Computed values

| Compound | Case | Functional | Bader charge of the reacting Si atom at the transition state [e] | Bader charge of the reacting F atom at the transition state [e] | Bader charge of the reacting Ga atom at the transition state [e] | Bader charge of the reacting C atom at the transition state [e] |
|---|---|---|---|---|---|---|
| α-cristobalite SiO₂(101) with 4.9 F atoms per nm² | ligand transfer F* + Ga(CH3)3 → CH3* + GaF(CH3)2, which hands CH3 to a top Si atom (originally bonded to 3 O and 1 F), cell area 1.63 nm² | r2SCAN+rVV10 | 3.31 | -0.87 | 1.43 | -0.67 |